DFT results

r2SCAN meta-GGA gives the (20-1) surface of Ta11PtSi24 (C2) a γ$_{surf}$ of 2.0 J m⁻².
r2SCANh predicts that LiLa8Ag7O16 (P-1) has a theoretical fundamental gap including spin–orbit effects of 4.01 eV, a mass density of 5.76 g/cc and a ΔE vs. competing phases of 25 meV atom⁻¹.
r2SCAN meta-GGA gives the (0001) surface of EuGdPd2P2 (P63/mmc) a γ$_{surf}$ of 1.3 J m⁻².
r2SCAN+rVV10 predicts that PaZr2 (P-6m2) has a mass density of 9.84 g/cc, a ΔE vs. competing phases of 62 meV atom⁻¹, an E$_{coh}$ of 6.21 eV atom⁻¹ and a total density of states (TDOS) at E$_F$ of 1.33 per eV per atom.